Computed values

At the HSE06 on r²SCAN geometries level, an O atom (neighbours Ga at 1.86 Å (which has 5 O), Ga at 1.90 Å (4 O), Ga at 1.95 Å (4 O); 2.54 Å from the defect) at interstitial H (charge 0; as H on metal; nearest metals Ga at 1.8 Å, Ga at 2.3 Å, Ga at 2.7 Å, Ga at 3.0 Å and Ga at 3.0 Å) in amorphous form of Ga2O3 (remark: a learned potential made the glass; this form is never the stable one in HSE06) shows a contact hyperfine parameter for O-17 of -38.2 MHz, a principal ¹⁷O hyperfine coupling constant of smallest magnitude of -30.6 MHz, a ¹⁷O hyperfine tensor eigenvalue of second-largest magnitude of -30.7 MHz and a ¹⁷O hyperfine principal value (largest in magnitude) of -53.4 MHz.